CdPbF6 (R-3) (keeping the MgPbF6 lattice) was studied in SevenNet-0 (machine-learned potential), where its lowest optical-branch frequency at the BZ center (negative for an imaginary mode) equals 88.33 cm^-1.

Within r2SCAN+rVV10, MoW3Se8 (P-6m2) is found to have a lowest optical-branch frequency at the BZ center (negative for an imaginary mode) of 98.02 cm^-1.

Within Hartree-Fock, MgHgZnSe3 (P3m1) ((11-20) biaxial strain, ε = -1%) is found to have a lowest optical-branch frequency at the BZ center (negative for an imaginary mode) of 37.01 cm^-1.

Within SevenNet-l3i5 (machine-learned potential), Zr2CB (P4mm) is found to have a lowest optical-branch frequency at the BZ center (negative for an imaginary mode) of 74.21 cm^-1.

AlPtCu4 (F-43m) was studied in GGA-PBEsol, where its lowest optical-branch frequency at the BZ center (negative for an imaginary mode) equals 25.38 cm^-1.

Within HSE, RuRhCdSn (F-43m) (keeping the RuRhZnSn lattice) is found to have a lowest optical-branch frequency at the BZ center (negative for an imaginary mode) of 204.5 cm^-1.

Within HSE, ReInAl2 (I4/mmm) is found to have a lowest optical-branch frequency at the BZ center (negative for an imaginary mode) of 62.47 cm^-1.

Within SevenNet-l3i5 (machine-learned potential), Sc3Ni2Hg (P4/mmm) is found to have a lowest optical-branch frequency at the BZ center (negative for an imaginary mode) of 50.24 cm^-1.

Cs2TlInI4 (P2/m) was studied in r²SCAN, where its lowest optical-branch frequency at the BZ center (negative for an imaginary mode) equals 11.47 cm^-1.

AgNCO (P2_1/m) ((001) plane strained biaxially by +2%, remaining dimensions unchanged) was studied in HSE06+D3, where its lowest optical-branch frequency at the BZ center (negative for an imaginary mode) equals 41.40 cm^-1.

HfFeIrIn (F-43m) ((110) biaxial strain, ε = -1.2%) was studied in PET-MAD-S 1.6 (machine-learned potential), where its lowest optical-branch frequency at the BZ center (negative for an imaginary mode) equals 162.7 cm^-1.

Within GGA-PBEsol, Fr2LuAgBr6 (Fm-3m) ([110] axis strained uniaxially by -1.5%) is found to have a lowest optical-branch frequency at the BZ center (negative for an imaginary mode) of 17.46 cm^-1, a ⟨ε∞⟩ of 3.937 and an isotropically averaged refractive index n(λ → ∞) of 1.984.

La2PdZnAs2O2 (P-4m2) ((110) biaxial strain, ε = +2.4%) was studied in r²SCAN, where its lowest optical-branch frequency at the BZ center (negative for an imaginary mode) equals 40.82 cm^-1.

BaBi (P-62m) was studied in r²SCAN, where its lowest optical-branch frequency at the BZ center (negative for an imaginary mode) equals 45.09 cm^-1.

NbO2F (Cc) was studied in rVV10, where its lowest optical-branch frequency at the BZ center (negative for an imaginary mode) equals 70.45 cm^-1.

CsAuAlF6 (C2) was studied in r²SCAN, where its lowest optical-branch frequency at the BZ center (negative for an imaginary mode) equals -35.01 cm^-1.

Within LDA, Bi2OS2 (P4/nmm) is found to have a lowest optical-branch frequency at the BZ center (negative for an imaginary mode) of 27.78 cm^-1.

Zn2Cd2Se3Te (Pm) was studied in PET-OMat-S (machine-learned potential), where its lowest optical-branch frequency at the BZ center (negative for an imaginary mode) equals 24.71 cm^-1.

MnPtCu2 (I4/mmm) ([110] axis strained uniaxially by +4.5%) was studied in GGA-PBEsol, where its lowest optical-branch frequency at the BZ center (negative for an imaginary mode) equals 154.6 cm^-1.

ordered Mg0.5Hg0.5Te (P3m1) was studied in LDA+SOC, where its lowest optical-branch frequency at the BZ center (negative for an imaginary mode) equals 19.95 cm^-1.

ordered Si0.5Sn0.5 (P-6m2) was studied in GGA-PBEsol, where its lowest optical-branch frequency at the BZ center (negative for an imaginary mode) equals 43.26 cm^-1, its mean κ_lat (T = 300 K) equals 49.59 W/m·K, its lattice contribution to the thermal conductivity normal to the c axis at room temperature equals 55.10 W/m·K, its c-axis κ_lat at room temperature equals 38.56 W/m·K and its lattice thermal conductivity (κxx + κyy + κzz)/3 at room temperature with one isotope per element equals 56.90 W/m·K.

GeC2N4 (Pn-3m) (keeping the SiC2N4 lattice) was studied in PET-MAD-S 1.6+D3(BJ) (machine-learned potential), where its lowest optical-branch frequency at the BZ center (negative for an imaginary mode) equals -313.3 cm^-1.

Ti3S4Se2 (P3m1) was studied in rVV10, where its lowest optical-branch frequency at the BZ center (negative for an imaginary mode) equals 26.60 cm^-1.

Within MACE-MPA-0 (machine-learned potential), K2RuZnC6N6 (Fm-3m) is found to have a lowest optical-branch frequency at the BZ center (negative for an imaginary mode) of -99.59 cm^-1.

Within EAM (force field), D019 WCo3 (P63/mmc) (+3% biaxial strain in the (10-10) plane, other dimensions held) is found to have a lowest optical-branch frequency at the BZ center (negative for an imaginary mode) of 66.68 cm^-1.

fluorite-type PtAl2 ([111] axis strained uniaxially by +2.4%) was studied in r²SCAN, where its lowest optical-branch frequency at the BZ center (negative for an imaginary mode) equals 226.8 cm^-1.

Al5P3Se3 (Pmm2) was studied in PET-MAD-S 1.6 (machine-learned potential), where its lowest optical-branch frequency at the BZ center (negative for an imaginary mode) equals 59.90 cm^-1, its mean κ_lat (T = 300 K) equals 15.88 W/m·K and its lattice thermal conductivity (κxx + κyy + κzz)/3 at room temperature with one isotope per element equals 16.97 W/m·K.

Within HSE, TaAu5 (Cmmm) is found to have a lowest optical-branch frequency at the BZ center (negative for an imaginary mode) of 50.73 cm^-1.

Within r²SCAN, Rb2CrBr4 (I4/mmm) (keeping the Rb2CrCl4 lattice) is found to have a lowest optical-branch frequency at the BZ center (negative for an imaginary mode) of 54.94 cm^-1.

Within rigid-ion Morse (force field), Ni2SiO4 spinel ((110) biaxial strain, ε = -0.8%) is found to have a lowest optical-branch frequency at the BZ center (negative for an imaginary mode) of 162.0 cm^-1.

Within r²SCAN, Pd7Au (Fm-3m) is found to have a lowest optical-branch frequency at the BZ center (negative for an imaginary mode) of 86.27 cm^-1.

Ta4W3 (P6/mmm) was studied in SevenNet-l3i5 (machine-learned potential), where its lowest optical-branch frequency at the BZ center (negative for an imaginary mode) equals 71.50 cm^-1.